compound & symmetry & system & method & remark & result \\
\hline
SrZnSb0.5As0.5F & #129 & statistically disordered mixed crystal & r2SCAN & - & mixing enthalpy ΔH_mix 8.0 meV atom⁻¹; Ω (regular solution model) 0.128 eV per shared site; density ρ 5.47 g/cm3; relative excess volume V^E/V_Vegard 0.3 % \\
AgCoO2 (silver cobalt oxide) & #194 & C_{O} center, crystallographic site 4f, x/a = 1/3, y/b = 2/3, z/c = 0.16 & r2SCAN with HSE06 band edges & further charges may be stable & full width at half maximum of the emission band at room temperature for hole capture at charge -1 0.26 eV \\
rock-salt strontium sulfide(110) surface & - & top layer SrS, then SrS, from the bulk band edges & r2SCAN+rVV10 & - & ionization energy 4.9 eV \\
gamma-indium monoselenide & - & V_{In} center, under growth conditions most conducive to the defect, on the 3a site at (0, 0, 0) & r2SCAN+rVV10 with HSE06 band edges & further charges may be stable & energy of defect formation with the Fermi level at the gap centre 1.68 eV \\